Q: What does r2SCAN+rVV10//rev-vdW-DF2 give for the reaction SiHOH* → OH* + SiH* on Si-terminated hexagonal MoSi2(10-11) (remark: the same calculation in rev-vdW-DF2 missed its lab check)?
A: The intrinsic activation energy of the surface step, from the adsorbed reactant is 0.23 eV.

Task: estimate the RPBE//rev-vdW-DF2 result for WBr4* → WBr3* + Br* on the Si-terminated tetragonal WSi2(112) surface (remark: the surface itself rearranges; the saddle has no imaginary mode on a rigid slab; the saddle is mainly another motion than the bond's breaking; further bonds break past the saddle).
Answer: intrinsic activation energy of the surface step, from the adsorbed reactant 0.05 eV

Q: What does RPBE//rev-vdW-DF2 give for the reaction Al(CH3CH(CH2)CH3)(dmap)* → Al(dmap)* + CH3CH(CH2)CH3* on Al-terminated θ-CuAl2(001) (dmap: 1-dimethylamino-2-propoxide)?
A: The intrinsic activation energy of the surface step, from the adsorbed reactant is 0.78 eV.

Task: estimate the optB88-vdW//rev-vdW-DF2 result for the reaction SiF(CH3)3* → SiF(CH3)2* + CH3* on Ru(0001) (remark: the same calculation in rev-vdW-DF2 missed its lab check).
Answer: intrinsic activation energy of the surface step, from the adsorbed reactant 1.09 eV and apparent activation energy relative to the gas-phase reactant 0.51 eV

Task: estimate the optB88-vdW//rev-vdW-DF2 result for Ta(N(CH<sub>3</sub>)<sub>2</sub>)(NH)* → Ta(NH)* + N(CH<sub>3</sub>)<sub>2</sub>* on the N-terminated ε-TaN(10-11) surface (remark: the same calculation in rev-vdW-DF2 missed its lab check).
Answer: intrinsic activation energy of the surface step, from the adsorbed reactant 0.77 eV

Task: estimate the rev-vdW-DF2 result for cyclo[C(CH<sub>2</sub>)CHCHCHCH]* → cyclo[C(CH<sub>2</sub>)CCHCHCH]* + H* on Pt(111) (remark: this method missed its lab check).
Answer: intrinsic activation energy of the surface step, from the adsorbed reactant 1.46 eV and apparent activation energy relative to the gas-phase reactant -1.89 eV

Task: estimate the r2SCAN+rVV10//rev-vdW-DF2 result for the decomposition of surface-bound MoOF<sub>3</sub> to surface-bound MoF<sub>3</sub> and oxygen adatom on Mo(110) (remark: the same calculation in rev-vdW-DF2 missed its lab check; the saddle has no imaginary mode on a rigid slab; an earlier saddle may be higher).
Answer: intrinsic activation energy of the surface step, from the adsorbed reactant 0.34 eV

Task: estimate the optB88-vdW//rev-vdW-DF2 result for WOBr2* → WBr2* + O* on W(110) (remark: the same calculation in rev-vdW-DF2 missed its lab check).
Answer: intrinsic activation energy of the surface step, from the adsorbed reactant 0.31 eV